Computed values

According to DFT-r2SCAN, a Ga atom (with a share of the trapped electrons; neighbours O at 1.90, 1.91 and 1.95 Å; nearest metal In at 2.95 Å; 1.38 Å from the defect) at an O vacancy (charge 0; the missing O was bonded to 3 In and 1 Ga; nearest metals Ga at 1.4 Å, In at 1.9 Å, In at 2.2 Å, In at 2.6 Å and Ga at 3.4 Å) in amorphous InGaZnO$_4$ (a-InGaZnO$_4$) (remark: such values missed their lab check; a learned potential made the glass) has a quadrupole coupling C_Q of ⁷¹Ga of 14.1 MHz and a field-gradient asymmetry η of 0.28.

At the DFT-r2SCAN level, a Ga atom (bonded to 4 O at 1.84 to 1.88 Å) in amorphous ternary oxide containing gallium and zinc in a mole ratio of 5 to 1 (defect-free, quenched sample 2) (remark: such values missed their lab check; a learned potential made the glass; the sign means little, as η is near 1) shows a quadrupole coupling C_Q of ⁷¹Ga of 14.0 MHz and a field-gradient asymmetry η of 0.90.

According to HSE06 on r2SCAN geometries, a Ga atom (bonded to 4 O; 3.71 Å from the defect) at interstitial H (charge -1; as H on metal; nearest metals In at 1.8 Å, Ga at 2.7 Å, In at 2.9 Å, Ga at 3.3 Å and Ga at 3.7 Å) in amorphous In-Ga-Zn oxide (In:Ga:Zn = 2:2:1) (remark: such values missed their lab check; a learned potential made the glass; usually not the lowest form at this charge; includes a lasting rearrangement of the glass) has a quadrupole coupling C_Q of ⁷¹Ga of -18.4 MHz.

At the DFT-r2SCAN level, a Ga atom (bonded to 5 O; 3.50 Å from the defect) at an O vacancy holding two H (charge +2; as one H on metal and a hydroxyl; the missing O was bonded to 3 Ga; nearest metals Ga at 1.8 Å, Ga at 1.9 Å, Ga at 2.2 Å, Ga at 2.8 Å and Ga at 2.9 Å) in amorphous Ga2O3 (remark: such values missed their lab check; a learned potential made the glass) shows a quadrupole coupling C_Q of ⁷¹Ga of 16.2 MHz and a field-gradient asymmetry η of 0.41.

At the DFT-r2SCAN level, a Ga atom (bonded to 4 O; 3.58 Å from the defect) at an O vacancy holding two H (charge 0; as two H on metals; the missing O was bonded to 1 Ga and 3 Zn; nearest metals Zn at 1.7 Å, Zn at 1.9 Å, Zn at 1.9 Å, Ga at 2.4 Å and In at 3.5 Å) in a-In–Ga–Zn–O with cation ratio In:Ga:Zn = 1:2:1 (remark: such values missed their lab check; a learned potential made the glass; includes a lasting rearrangement of the glass) shows a quadrupole coupling C_Q of ⁷¹Ga of 15.5 MHz and a field-gradient asymmetry η of 0.38.

According to HSE06 on r2SCAN geometries, a Ga atom (bonded to 4 O; 3.87 Å from the defect) at an O vacancy (charge 0; the missing O was bonded to 2 Ga and 1 Zn; nearest metals Zn at 1.6 Å, Ga at 1.6 Å, Ga at 2.7 Å, Zn at 3.7 Å and Ga at 3.7 Å) in amorphous ternary oxide containing gallium and zinc in a mole ratio of 1 to 1 (remark: such values missed their lab check; a learned potential made the glass) has a quadrupole coupling C_Q of ⁷¹Ga of -16.4 MHz.

According to HSE06 on r2SCAN geometries, a Ga atom (bonded to 5 O at 1.86 to 2.23 Å) in a-In–Ga–Zn–O with cation ratio In:Ga:Zn = 1:3:2 (defect-free, quenched sample 5) (remark: such values missed their lab check; a learned potential made the glass) has a quadrupole coupling C_Q of ⁷¹Ga of -14.8 MHz.

At the DFT-r2SCAN level, a Ga atom (bonded to 4 O; 3.14 Å from the defect) at an O vacancy holding two H (charge +2; as one H on metal and a hydroxyl; the missing O was bonded to 1 In and 3 Zn; nearest metals Zn at 1.9 Å, Zn at 2.0 Å, Zn at 2.4 Å, In at 2.6 Å and Ga at 3.1 Å) in amorphous In-Ga-Zn oxide (In:Ga:Zn = 1:1:4) (remark: such values missed their lab check; a learned potential made the glass) shows a quadrupole coupling C_Q of ⁷¹Ga of 10.2 MHz and a field-gradient asymmetry η of 0.39.

According to DFT-r2SCAN, a Ga atom (bonded to 4 O; to 6 O without the defect; 2.32 Å from the defect) at an O vacancy (charge 0; the missing O was bonded to 4 Ga; nearest metals Ga at 1.8 Å, Ga at 2.1 Å, Ga at 2.3 Å, Ga at 2.3 Å and Ga at 3.2 Å) in amorphous ternary oxide containing indium and gallium in a mole ratio of 1 to 2 (remark: such values missed their lab check; a learned potential made the glass) has a quadrupole coupling C_Q of ⁷¹Ga of 27.9 MHz and a field-gradient asymmetry η of 0.57.

According to HSE06 on r2SCAN geometries, a Ga atom (bonded to 4 O; 3.61 Å from the defect) at interstitial H (charge -1; as H on metal; nearest metals In at 1.8 Å, In at 1.9 Å, Ga at 2.8 Å, In at 3.4 Å and Ga at 3.5 Å) in amorphous In-Ga-Zn oxide (In:Ga:Zn = 2:1:1) (remark: such values missed their lab check; a learned potential made the glass; usually not the lowest form at this charge) has a quadrupole coupling C_Q of ⁷¹Ga of 22.2 MHz.

At the DFT-r2SCAN level, a Ga atom (bonded to 4 O; 3.20 Å from the defect) at an O vacancy holding one H (charge +1; as H on metal; the missing O was bonded to 1 In, 2 Ga and 1 Zn; nearest metals Ga at 1.8 Å, Zn at 1.9 Å, In at 2.6 Å, Ga at 2.9 Å and Ga at 3.3 Å) in a-In–Ga–Zn–O with cation ratio In:Ga:Zn = 1:3:6 (remark: such values missed their lab check; a learned potential made the glass; includes a lasting rearrangement of the glass) shows a quadrupole coupling C_Q of ⁷¹Ga of -20.4 MHz and a field-gradient asymmetry η of 0.58.

According to LAK on r2SCAN geometries, a Ga atom (bonded to 4 O; 3.53 Å from the defect) at an O vacancy holding one H (charge +1; as H on metal; the missing O was bonded to 1 In and 2 Ga; nearest metals Ga at 1.9 Å, In at 2.5 Å, Ga at 2.9 Å, Ga at 2.9 Å and Ga at 3.3 Å) in a-In–Ga–Zn–O with cation ratio In:Ga:Zn = 1:4:1 (remark: such values missed their lab check; a learned potential made the glass) has a quadrupole coupling C_Q of ⁷¹Ga of 21.2 MHz.